First-principles data

Task: estimate the RPBE result for a single Cu adatom on uncoated TiN(100) (unreacted with the surface) (remark: the same calculation in r2SCAN+rVV10 missed its lab check).
Answer: binding energy against the free atom (positive if bound) 1.30 eV

Q: What does DFT (PBEsol) give for a single Pt adatom on Si(100)-(2×1), with one H on each dimer atom (including any reaction with the surface) (remark: the same calculation in r2SCAN+rVV10 missed its lab check; it reacts with the surface, and a lower structure may well be missing; the program warned about an electronic state)?
A: The binding energy against the free atom (positive if bound) is 5.21 eV.

Task: estimate the HSE06+D3(BJ)//r²SCAN+rVV10 result for a single Cu adatom on bare wurtzite ZnO(10-10) (unreacted with the surface) (remark: the same calculation in r2SCAN+rVV10 missed its lab check).
Answer: binding energy against the free atom (positive if bound) 1.67 eV

Task: estimate the DFT (PBEsol) result for Ir on 1L 1T-PtSe2 (one adsorbed atom) (unreacted with the surface) (remark: the same calculation in r2SCAN+rVV10 missed its lab check; rests on an intact structure that is metastable against reacting with the surface).
Answer: binding energy against the free atom (positive if bound) 3.76 eV

Q: What does rev-vdW-DF2 give for a single Au adatom on α-cristobalite SiO2(101) with 4.9 single silanols per nm² (unreacted with the surface) (remark: the same calculation in r2SCAN+rVV10 missed its lab check)?
A: The binding energy against the free atom (positive if bound) is 0.37 eV.

Q: What does rev-vdW-DF2 give for a single Al adatom on a free monolayer of MoS2, with one top S in 16 missing (unreacted with the surface) (remark: the same calculation in r2SCAN+rVV10 missed its lab check)?
A: The binding energy against the free atom (positive if bound) is 2.58 eV.

Q: What does RPBE give for a single Au atom adsorbed on Ti(0001) (unreacted with the surface) (remark: the same calculation in r2SCAN+rVV10 missed its lab check; the slab's magnetism may be an artefact)?
A: The binding energy against the free atom (positive if bound) is 3.64 eV.

Q: What does DFT (PBEsol) give for a single Pd atom adsorbed on Mo(110) (unreacted with the surface) (remark: the same calculation in r2SCAN+rVV10 missed its lab check)?
A: The binding energy against the free atom (positive if bound) is 4.82 eV.

Task: estimate the RPBE result for a single Sn adatom on Cu(111) (unreacted with the surface) (remark: the same calculation in r2SCAN+rVV10 missed its lab check).
Answer: binding energy against the free atom (positive if bound) 2.83 eV

Q: What does r²SCAN+rVV10 give for a single Ir atom adsorbed on Ag(111) (unreacted with the surface) (remark: this method missed its lab check)?
A: The binding energy against the free atom (positive if bound) is 3.28 eV.

Q: What does HSE06+D3(BJ)//r²SCAN+rVV10 give for a single Bi adatom on uncoated AlN(10-10) (unreacted with the surface) (remark: the same calculation in r2SCAN+rVV10 missed its lab check)?
A: The binding energy against the free atom (positive if bound) is 2.31 eV.

Task: estimate the rev-vdW-DF2 result for a single Pt adatom on 4H-SiC(0001), with one H on each top Si atom (including any reaction with the surface) (remark: the same calculation in r2SCAN+rVV10 missed its lab check; it reacts with the surface, and a lower structure may well be missing; the program warned about an electronic state).
Answer: binding energy against the free atom (positive if bound) 4.20 eV

Q: What does DFT (PBEsol) give for a single Mo atom adsorbed on Ru(0001) (unreacted with the surface) (remark: the same calculation in r2SCAN+rVV10 missed its lab check)?
A: The binding energy against the free atom (positive if bound) is 6.11 eV.

Q: What does DFT (PBEsol) give for a single Ru adatom on monolayer h-BN (unreacted with the surface) (remark: the same calculation in r2SCAN+rVV10 missed its lab check)?
A: The binding energy against the free atom (positive if bound) is 1.62 eV.

Q: What does HSE06+D3(BJ)//r²SCAN+rVV10 give for a lone Sn adatom on otherwise adsorbate-free α-Al2O3(0001) (unreacted with the surface) (remark: the same calculation in r2SCAN+rVV10 missed its lab check)?
A: The binding energy against the free atom (positive if bound) is 1.92 eV.

Q: What does r²SCAN+rVV10 give for a single Mo adatom on uncoated TaC(100) (unreacted with the surface) (remark: this method missed its lab check)?
A: The binding energy against the free atom (positive if bound) is 3.00 eV.